| Formula | System | Functional | Remark | Result |
|---|---|---|---|---|
| adsorbed CHC(C)CH on Mo(111) | - | r²SCAN+rVV10//rev-vdW-DF2 | the same calculation in rev-vdW-DF2 missed its lab check | ΔEf [CH₄(g)/H₂(g) reference] 3.84 eV |
| Ru(CH3CH)Cp(CO)2 adsorbed on Ru(10-11) | - | optB88-vdW//rev-vdW-DF2 | the same calculation in rev-vdW-DF2 missed its lab check; some starts fell apart, so it may be short-lived | formation energy w.r.t. Ru(s) + CH₄(g) + H₂O(g) + H₂(g) 7.13 eV |
| H adatom on the Rh(211) surface with an initial Si areal density of 20.6 nm⁻² | 1.07 nm² cell | rev-vdW-DF2 | this method missed its lab check on clean surfaces; the surface itself rearranges; the layer rearranges into a lower form than its reference | formation energy relative to H₂(g) -0.30 eV; ΔE_ads relative to the clean surface (positive = weaker adsorption) 0.26 eV |
| O at an interstitial site in low-density amorphous InGaZnO₄, ρ = 4.75 g cm⁻³ | at a site where it rests at charge 0 as a peroxide ion, with O bonded to Ga at 1.89 Å, In at 2.15 Å, and O bonded to Zn at 2.05 Å, In at 2.22 Å, Fermi level at the conduction band minimum, against ½O2 | HISS | a learned potential made the glass; not checked against measurements, and a related check on crystals missed; a single hole may be bound too weakly; one site in one model; includes a lasting rearrangement of the glass; a lower form of another sort isn't counted | formation energy of the defect in the -1 charge state 0.09 eV |